Simulation summary

Sr2Pd5Zn4 (space group Fmmm); r2SCAN meta-GGA; electric field gradient V_zz at Sr: -3.51 ×10²¹ V/m²; Sr quadrupolar asymmetry parameter η_Q: 0.52; magnitude of C_Q(Sr): 25.9 MHz; highest NQR transition frequency for Sr: 4.21 MHz; electric field gradient V_zz at Zn: -7.44 ×10²¹ V/m²; Zn quadrupolar asymmetry parameter η_Q: 0.34
Ti3Ru4Al (space group Pmmm); r2SCAN meta-GGA; electric field gradient V_zz at Al: 0.74 ×10²¹ V/m²; Al quadrupolar asymmetry parameter η_Q: 0.45; magnitude of C_Q(Al): 2.63 MHz; highest NQR transition frequency for Al: 0.762 MHz
CsYMgS3 (space group Cmcm); r2SCAN+rVV10; electric field gradient V_zz at Mg: -1.54 ×10²¹ V/m²; Mg quadrupolar asymmetry parameter η_Q: 0.36; magnitude of C_Q(Mg): 7.43 MHz; highest NQR transition frequency for Mg: 2.17 MHz
Sc2PdPt9 (space group P4/mmm); r2SCAN meta-GGA; electric field gradient V_zz at Sc: -0.41 ×10²¹ V/m²; Sc quadrupolar asymmetry parameter η_Q: 0.00; magnitude of C_Q(Sc): 2.18 MHz; highest NQR transition frequency for Sc: 0.468 MHz; electric field gradient V_zz at Pd: -3.09 ×10²¹ V/m²; Pd quadrupolar asymmetry parameter η_Q: 0.00
FrCe2Br8 (space group P-1); r2SCAN+U; electric field gradient V_zz at Fr: 11.8 ×10²¹ V/m²; Fr quadrupolar asymmetry parameter η_Q: 0.58
FrReF8 (space group P4/nmm); r2SCAN meta-GGA; electric field gradient V_zz at Fr: 17.2 ×10²¹ V/m²; Fr quadrupolar asymmetry parameter η_Q: 0.00; electric field gradient V_zz at Re: 24.0 ×10²¹ V/m²; Re quadrupolar asymmetry parameter η_Q: 0.00; magnitude of C_Q(Re): 1125 MHz; highest NQR transition frequency for Re: 338 MHz
AgZnRuF6 (space group P-31c); r2SCAN meta-GGA; electric field gradient V_zz at Ag: -2.33 ×10²¹ V/m²; Ag quadrupolar asymmetry parameter η_Q: 0.00; electric field gradient V_zz at Zn: 2.38 ×10²¹ V/m²; Zn quadrupolar asymmetry parameter η_Q: 0.00; magnitude of C_Q(Zn): 7.03 MHz; highest NQR transition frequency for Zn: 2.11 MHz
YSc6Zr (space group P-6m2); r2SCAN meta-GGA; electric field gradient V_zz at Y: 1.41 ×10²¹ V/m²; Y quadrupolar asymmetry parameter η_Q: 0.00; electric field gradient V_zz at Zr: 0.48 ×10²¹ V/m²; Zr quadrupolar asymmetry parameter η_Q: 0.00; magnitude of C_Q(Zr): 2.02 MHz; highest NQR transition frequency for Zr: 0.607 MHz
Rb2AlH2F3 (space group Cmmm); r2SCAN meta-GGA; electric field gradient V_zz at Rb: 5.51 ×10²¹ V/m²; Rb quadrupolar asymmetry parameter η_Q: 0.55; magnitude of C_Q(Rb): 17.8 MHz; highest NQR transition frequency for Rb: 9.34 MHz; electric field gradient V_zz at Al: -4.21 ×10²¹ V/m²; Al quadrupolar asymmetry parameter η_Q: 0.92
UAs2S6 (space group P42/m); r2SCAN+rVV10; electric field gradient V_zz at U: 21.9 ×10²¹ V/m²; U quadrupolar asymmetry parameter η_Q: 0.00; electric field gradient V_zz at As: -13.5 ×10²¹ V/m²; As quadrupolar asymmetry parameter η_Q: 0.00; magnitude of C_Q(As): 102 MHz; highest NQR transition frequency for As: 50.8 MHz
ordered NiIn0.5Al0.5 (space group P4/mmm); r2SCAN meta-GGA; electric field gradient V_zz at Ni: -0.66 ×10²¹ V/m²; Ni quadrupolar asymmetry parameter η_Q: 0.00; magnitude of C_Q(Ni): 2.60 MHz; highest NQR transition frequency for Ni: 1.30 MHz; electric field gradient V_zz at In: -4.57 ×10²¹ V/m²; In quadrupolar asymmetry parameter η_Q: 0.00
La3Ni4P4O2 (space group I4/mmm); r2SCAN meta-GGA; electric field gradient V_zz at Ni: -1.19 ×10²¹ V/m²; Ni quadrupolar asymmetry parameter η_Q: 0.61; magnitude of C_Q(Ni): 4.67 MHz; highest NQR transition frequency for Ni: 2.48 MHz; electric field gradient V_zz at O: 1.37 ×10²¹ V/m²; O quadrupolar asymmetry parameter η_Q: 0.00
ordered SnSe0.5S1.5 (space group Pmn21); r2SCAN+rVV10; electric field gradient V_zz at Se: -5.48 ×10²¹ V/m²; Se quadrupolar asymmetry parameter η_Q: 0.45
Pd3Tl2Se2 (space group R-3m); r2SCAN meta-GGA; electric field gradient V_zz at Se: -0.97 ×10²¹ V/m²; Se quadrupolar asymmetry parameter η_Q: 0.00
Sr2OI2 (space group Ibam); r2SCAN+rVV10; electric field gradient V_zz at Sr: 10.6 ×10²¹ V/m²; Sr quadrupolar asymmetry parameter η_Q: 0.21; magnitude of C_Q(Sr): 77.8 MHz; highest NQR transition frequency for Sr: 12.9 MHz; electric field gradient V_zz at O: -0.97 ×10²¹ V/m²; O quadrupolar asymmetry parameter η_Q: 0.85
TlNiMnSe3 (space group P21/m); r2SCAN meta-GGA; electric field gradient V_zz at Tl: -6.28 ×10²¹ V/m²; Tl quadrupolar asymmetry parameter η_Q: 0.99; electric field gradient V_zz at Ni: 1.10 ×10²¹ V/m²; Ni quadrupolar asymmetry parameter η_Q: 0.55; magnitude of C_Q(Ni): 4.32 MHz; highest NQR transition frequency for Ni: 2.27 MHz
Ca2RhCuIn (space group Imm2); r2SCAN meta-GGA; electric field gradient V_zz at Cu: 5.59 ×10²¹ V/m²; Cu quadrupolar asymmetry parameter η_Q: 0.92; magnitude of C_Q(Cu): 29.7 MHz; highest NQR transition frequency for Cu: 16.8 MHz; electric field gradient V_zz at In: 16.1 ×10²¹ V/m²; In quadrupolar asymmetry parameter η_Q: 0.39
CsCaSbI6 (space group P312); r2SCAN+rVV10; electric field gradient V_zz at I: 35.9 ×10²¹ V/m²; I quadrupolar asymmetry parameter η_Q: 0.38; magnitude of C_Q(I): 597 MHz; highest NQR transition frequency for I: 174 MHz
K4PdO4 (space group I4/m); r2SCAN meta-GGA; electric field gradient V_zz at K: 3.04 ×10²¹ V/m²; K quadrupolar asymmetry parameter η_Q: 0.21; magnitude of C_Q(K): 4.43 MHz; highest NQR transition frequency for K: 2.23 MHz; electric field gradient V_zz at O: 7.05 ×10²¹ V/m²; O quadrupolar asymmetry parameter η_Q: 0.84
BaSr3 (space group Pmmm); r2SCAN meta-GGA; electric field gradient V_zz at Ba: 2.09 ×10²¹ V/m²; Ba quadrupolar asymmetry parameter η_Q: 0.03; magnitude of C_Q(Ba): 11.9 MHz; highest NQR transition frequency for Ba: 5.95 MHz
Mn2Te2Se (space group R-3m); r2SCAN+rVV10; electric field gradient V_zz at Mn: 0.03 ×10²¹ V/m²; electric field gradient V_zz at Te: -13.3 ×10²¹ V/m²; Te quadrupolar asymmetry parameter η_Q: 0.00; electric field gradient V_zz at Se: 4.82 ×10²¹ V/m²; Se quadrupolar asymmetry parameter η_Q: 0.00
BaMgPdSn2 (space group I-4m2); r2SCAN meta-GGA; electric field gradient V_zz at Ba: 2.16 ×10²¹ V/m²; Ba quadrupolar asymmetry parameter η_Q: 0.00; magnitude of C_Q(Ba): 12.3 MHz; highest NQR transition frequency for Ba: 6.17 MHz; electric field gradient V_zz at Mg: -0.30 ×10²¹ V/m²; Mg quadrupolar asymmetry parameter η_Q: 0.00
La8IrPd2 (space group C2/m); r2SCAN meta-GGA; electric field gradient V_zz at Pd: 9.05 ×10²¹ V/m²; Pd quadrupolar asymmetry parameter η_Q: 0.42; magnitude of C_Q(Pd): 144 MHz; highest NQR transition frequency for Pd: 42.0 MHz
Li5GeP3 (space group P21/c); r2SCAN meta-GGA; electric field gradient V_zz at Ge: 3.55 ×10²¹ V/m²; Ge quadrupolar asymmetry parameter η_Q: 1; magnitude of C_Q(Ge): 16.8 MHz; highest NQR transition frequency for Ge: 2.56 MHz
Y2Ni2In (space group Cmmm); r2SCAN meta-GGA; electric field gradient V_zz at In: -12.1 ×10²¹ V/m²; In quadrupolar asymmetry parameter η_Q: 0.18; magnitude of C_Q(In): 227 MHz; highest NQR transition frequency for In: 37.7 MHz
Ra2Cu2PuSe5 (space group C2/m); r2SCAN+rVV10; electric field gradient V_zz at Ra: -12.3 ×10²¹ V/m²; Ra quadrupolar asymmetry parameter η_Q: 0.40; electric field gradient V_zz at Cu: 2.08 ×10²¹ V/m²; Cu quadrupolar asymmetry parameter η_Q: 0.25; magnitude of C_Q(Cu): 11.1 MHz; highest NQR transition frequency for Cu: 5.60 MHz
BaPdPtIn2 (space group P4/nmm); r2SCAN meta-GGA; electric field gradient V_zz at Ba: 0.75 ×10²¹ V/m²; Ba quadrupolar asymmetry parameter η_Q: 0.00; magnitude of C_Q(Ba): 4.27 MHz; highest NQR transition frequency for Ba: 2.14 MHz; electric field gradient V_zz at Pd: 8.50 ×10²¹ V/m²; Pd quadrupolar asymmetry parameter η_Q: 0.00
Sr6Pd2PtN (space group P21/c); r2SCAN meta-GGA; electric field gradient V_zz at N: 0.80 ×10²¹ V/m²; N quadrupolar asymmetry parameter η_Q: 0.78; magnitude of C_Q(N): 0.394 MHz; highest NQR transition frequency for N: 0.372 MHz
Ta3WRu2 (space group Imma); r2SCAN meta-GGA; electric field gradient V_zz at W: 5.24 ×10²¹ V/m²; W quadrupolar asymmetry parameter η_Q: 0.27
UHSe2 (space group R3m); r2SCAN+rVV10; electric field gradient V_zz at H: -0.59 ×10²¹ V/m²; H quadrupolar asymmetry parameter η_Q: 0.00; magnitude of C_Q(H): 0.041 MHz; highest NQR transition frequency for H: 0.031 MHz
W2MoTe2S4 (space group P-6m2); r2SCAN+rVV10; electric field gradient V_zz at W: -19.5 ×10²¹ V/m²; W quadrupolar asymmetry parameter η_Q: 0.00; electric field gradient V_zz at Mo: -0.75 ×10²¹ V/m²; Mo quadrupolar asymmetry parameter η_Q: 0.00; magnitude of C_Q(Mo): 0.401 MHz; highest NQR transition frequency for Mo: 0.120 MHz
CuPt2F12 (space group P-1); r2SCAN+U+rVV10; electric field gradient V_zz at Cu: 24.3 ×10²¹ V/m²; Cu quadrupolar asymmetry parameter η_Q: 0.60; magnitude of C_Q(Cu): 129 MHz; highest NQR transition frequency for Cu: 68.3 MHz